Calculated properties

| Formula | Case | Theory | Greatest force pulling the F back [eV/Å] | Rise of the F at the greatest force [Å] | Angle of its flight from the normal (as the F comes clear) [degrees] | Kinetic energy of its lateral motion (as the F comes clear) [eV] | Kinetic energy of the slab (as the F comes clear) [eV] | Largest displacement in the slab (as the F comes clear) [Å] |
|---|---|---|---|---|---|---|---|---|
| initially adsorbate-free W(110) slab with F added at an areal density of 3.5 nm⁻² | recoil ejection of F from the surface, single recoil event of 5.498 eV, outermost F knocked outward at 0° to the surface normal, 2 F-W bonds to the substrate, 0.85 nm² supercell at 0 K | r²SCAN molecular dynamics | 2.93 | 0.62 | 5 | 0.01 | 0.13 | 0.09 |
| Si(100)-(2×1), with one OH and one H on each dimer, and every OH on the same side of the row, then modified (OH replaced by F: 0.8 per nm²) | recoil ejection of F from the surface, kick along the outward normal to the F atom, which has 1 F-Si bond to the surface and lies 0.59 Å below the highest atom, 1.18 nm² cell at 0 K, one trajectory after a recoil of 6.737 eV | r²SCAN molecular dynamics | 3.76 | 0.45 | 16 | 0.08 | 0.28 | 0.39 |